Computed values

| formula | symmetry | case | method | remark | average lateral strain [%] |
|---|---|---|---|---|---|
| MnFe2 | No. 139 | -1.5% uniaxial strain parallel to [110] | PBEsol | doubtful | 0.681 |